Simulation summary

r2SCAN on r2SCAN+rVV10 geometries predicts that Y-for-Hf substitution at the (010)-plane 180° ferroelectric domain wall in o-phase (Pca2_1) HfO2 (with the tetragonal pattern kept and the polar layers in register, charge -1, defect at (0, 0, 0) of the non-polar parent's cell, one defect per 53 Å² of wall, wall moving with oxygen staying in its cation tetrahedron) (remark: not checked against measurements; a well on the path isn't counted; uncorrected for its images' field, which can attract the wall) has a highest overall energy barrier for domain-wall motion past the defect in the easier direction of 0.425 eV and an overall barrier to wall passage through the defect, higher-barrier direction of 0.448 eV.